1. amorphous InGaZnO4 of low density (5.53 g/cm³), O atom (bonded to 1 Ga and 2 Zn at 1.81 to 1.95 Å), defect-free, quenched sample 7: LAK on r²SCAN geometries (remark: such values missed their lab check; a learned potential made the glass) C_Q (e²qQ/h) of ¹⁷O 3.11 MHz
2. amorphous phase of In-Ga-Zn-O with 2:3:1 cation stoichiometry, O atom (bonded to 3 In and 1 Zn; 3.36 Å from the defect) at an O vacancy (charge 0; the missing O was bonded to 1 In and 2 Ga; nearest metals In at 1.4 Å, Ga at 2.0 Å, Ga at 2.5 Å, Zn at 3.5 Å and Ga at 3.5 Å): r2SCAN meta-GGA (remark: such values missed their lab check; a learned potential made the glass) C_Q (e²qQ/h) of ¹⁷O 1.03 MHz, electric field gradient asymmetry parameter 0.38
3. In2O3 in the amorphous phase, O atom (bonded to 3 In; 2.56 Å from the defect) at an O vacancy holding one H (charge +1; as H on metal; the missing O was bonded to 4 In; nearest metals In at 2.0 Å, In at 2.1 Å, In at 2.4 Å, In at 2.4 Å and In at 3.7 Å): r2SCAN meta-GGA (remark: such values missed their lab check; a learned potential made the glass) C_Q (e²qQ/h) of ¹⁷O 4.42 MHz, electric field gradient asymmetry parameter 0.33
4. amorphous oxide of In and Zn in the atomic ratio 1:2, O atom (bonded to 3 In at 2.06 to 2.09 Å), quenched structure 2, no defects: LAK on r²SCAN geometries (remark: such values missed their lab check; a learned potential made the glass) C_Q (e²qQ/h) of ¹⁷O 4.83 MHz
5. amorphous phase of In-Ga-Zn-O with 2:1:2 cation stoichiometry, O atom (bonded to 1 Ga and 3 Zn at 1.87 to 2.47 Å), quenched structure 1, no defects: HSE06 on r²SCAN geometries (remark: such values missed their lab check; a learned potential made the glass) C_Q (e²qQ/h) of ¹⁷O 2.73 MHz
6. amorphous phase of In-Ga-Zn-O with 2:1:3 cation stoichiometry, O atom (bonded to 1 In, 1 Ga and 1 Zn; 3.96 Å from the defect) at interstitial H (charge -1; as a hydroxyl; nearest metals Zn at 2.5 Å, Zn at 2.6 Å, In at 2.7 Å, In at 2.9 Å and Zn at 2.9 Å): r2SCAN meta-GGA (remark: such values missed their lab check; a learned potential made the glass; it may ionize in a larger cell; metals trap two of the electrons, and in HSE06 such forms are almost never as stable as charge +1) C_Q (e²qQ/h) of ¹⁷O 4.63 MHz, electric field gradient asymmetry parameter 0.84
7. amorphous oxide of Ga and Zn in the atomic ratio 1:2, O atom (bonded to 1 Ga and 2 Zn; 3.11 Å from the defect) at an O vacancy holding one H (charge -1; as H on metal; the missing O was bonded to 2 Ga and 2 Zn; nearest metals Ga at 1.8 Å, Zn at 2.6 Å, Zn at 2.8 Å, Zn at 3.3 Å and Zn at 3.4 Å): r2SCAN meta-GGA (remark: such values missed their lab check; a learned potential made the glass; metals trap two of the electrons, and in HSE06 such forms are almost never as stable as charge +1; includes a lasting rearrangement of the glass) C_Q (e²qQ/h) of ¹⁷O 4.77 MHz, electric field gradient asymmetry parameter 0.78
8. amorphous In-Ga-Zn oxide (In:Ga:Zn = 5:1:3), O atom (bonded to 1 In, 1 Ga and 2 Zn; 2.86 Å from the defect) at an O vacancy (charge 0; the missing O was bonded to 2 In, 1 Ga and 1 Zn; nearest metals Ga at 1.8 Å, In at 2.1 Å, In at 2.1 Å, Zn at 2.5 Å and Ga at 3.5 Å): r2SCAN meta-GGA (remark: such values missed their lab check; a learned potential made the glass) C_Q (e²qQ/h) of ¹⁷O -3.27 MHz, electric field gradient asymmetry parameter 0.27
9. amorphous phase of In-Ga-Zn-O with 1:1:2 cation stoichiometry, O atom (bonded to 3 In and 1 Zn; 3.53 Å from the defect) at an O vacancy holding one H (charge +1; as H on metal; the missing O was bonded to 1 In, 1 Ga and 2 Zn; nearest metals Zn at 2.0 Å, Zn at 2.0 Å, In at 2.2 Å, Ga at 2.5 Å and Zn at 3.4 Å): LAK on r²SCAN geometries (remark: such values missed their lab check; a learned potential made the glass) C_Q (e²qQ/h) of ¹⁷O -1.69 MHz
10. Ga2O3 in the amorphous phase, O atom (bonded to 3 Ga at 1.80 to 1.91 Å), quenched structure 4, no defects: r²SCAN with semicore states (remark: such values missed their lab check; a learned potential made the glass) C_Q (e²qQ/h) of ¹⁷O 5.15 MHz
11. amorphous In-Ga-Zn oxide (In:Ga:Zn = 2:1:1), O atom (bonded to 3 In and 1 Zn; 3.35 Å from the defect) at an O vacancy holding one H (charge +1; as H on metal; the missing O was bonded to 2 In and 1 Ga; nearest metals In at 2.1 Å, In at 2.1 Å, Ga at 2.8 Å, Zn at 3.7 Å and Ga at 3.9 Å): HSE06 on r²SCAN geometries (remark: such values missed their lab check; a learned potential made the glass; includes a lasting rearrangement of the glass; the sign means little, as η is near 1) C_Q (e²qQ/h) of ¹⁷O 1.65 MHz
12. amorphous In-Ga-Zn oxide (In:Ga:Zn = 4:2:3), O atom (bonded to 2 In and 2 Zn at 1.93 to 2.47 Å), defect-free, quenched sample 6: r²SCAN with semicore states (remark: such values missed their lab check; a learned potential made the glass) C_Q (e²qQ/h) of ¹⁷O 4.19 MHz
13. amorphous oxide of In and Zn in the atomic ratio 1:1, O atom (neighbours Zn at 1.94 Å (which has 4 O), In at 2.08 Å (6 O), In at 2.17 Å (6 O), In at 2.18 Å (5 O); 2.93 Å from the defect) at an O vacancy holding two H (charge 0; as two H on metals; the missing O was bonded to 4 In; nearest metals In at 2.1 Å, In at 2.1 Å, In at 2.3 Å, In at 2.5 Å and In at 3.5 Å): LAK on r²SCAN geometries (remark: such values missed their lab check; a learned potential made the glass; includes a lasting rearrangement of the glass; the sign means little, as η is near 1) C_Q (e²qQ/h) of ¹⁷O 1.80 MHz, electric field gradient asymmetry parameter 0.96
14. amorphous phase of In-Ga-Zn-O with 3:1:2 cation stoichiometry, O atom (bonded to 3 In and 1 Zn; 3.27 Å from the defect) at an O vacancy (charge +2; the missing O was bonded to 3 In and 1 Zn; nearest metals Zn at 1.9 Å, In at 2.3 Å, In at 2.4 Å, In at 2.6 Å and In at 3.4 Å): r2SCAN meta-GGA (remark: such values missed their lab check; a learned potential made the glass; includes a lasting rearrangement of the glass) C_Q (e²qQ/h) of ¹⁷O 0.68 MHz, electric field gradient asymmetry parameter 0.45